compound	space group	functional	result
MgMnPdAu	F-43m, no. 216	r²SCAN	states at Fermi level with spin-orbit coupling 0.29 per eV per atom
Sr2MgIr3Ga4	P-4m2, no. 115	r²SCAN	states at Fermi level with spin-orbit coupling 0.52 per eV per atom
TaPd4Cu5	P-1, no. 2	r²SCAN	states at Fermi level with spin-orbit coupling 0.40 per eV per atom
Y6CoBi2	Imm2, no. 44	r2SCAN+rVV10	states at Fermi level with spin-orbit coupling 0.46 per eV per atom
Ni3Ir2Ga3	Cmmm, no. 65	r²SCAN	states at Fermi level with spin-orbit coupling 0.53 per eV per atom
LuNiSn	Pnma, no. 62	r²SCAN	states at Fermi level with spin-orbit coupling 0.45 per eV per atom
LaNiIrSnP	P4/nmm, no. 129	r²SCAN	states at Fermi level with spin-orbit coupling 0.53 per eV per atom
Ni2Pd2SnSi	P4mm	r²SCAN	states at Fermi level with spin-orbit coupling 0.19 per eV per atom
WNiRh	Imm2, no. 44	r²SCAN	states at Fermi level with spin-orbit coupling 0.68 per eV per atom; cohesive energy with spin-orbit coupling 5.93 eV/atom
MgAu3Zn3	R-3, no. 148	r²SCAN	states at Fermi level with spin-orbit coupling 0.24 per eV per atom
RhSn	Pnma, no. 62	r²SCAN	states at Fermi level with spin-orbit coupling 0.40 per eV per atom
La4Ni4Bi3Sb5	P-4m2, no. 115	r2SCAN+rVV10	states at Fermi level with spin-orbit coupling 0.60 per eV per atom
TaNb2Te6	Cm, no. 8	r2SCAN+rVV10	states at Fermi level with spin-orbit coupling 0.36 per eV per atom
Ca2Pt3Sb	R-3m	r²SCAN	states at Fermi level with spin-orbit coupling 0.37 per eV per atom
Mg5In5Sn2	C2/m, no. 12	r²SCAN	states at Fermi level with spin-orbit coupling 0.37 per eV per atom
Ba6Sb2AsS	P2_1/c, no. 14	r2SCAN+rVV10	states at Fermi level with spin-orbit coupling 0.35 per eV per atom